Calculations on the (20-3) facet of Li2Ni19Si6O32 [C2/m] with r²SCAN (remark: may be polar) yield a surface energy σ of 1.60 J m-2.
With r²SCAN, we obtain for Ca2V2O7 [Ima2] a d_h of 3.3 pC/N, a minimum principal converse piezoelectric coefficient d with the field along the polar axis of -6.8 pC/N, a largest shear piezoelectric strain constant of 30.1 pC/N and a maximum thickness-shear electromechanical coupling coefficient k² of 11.9 %.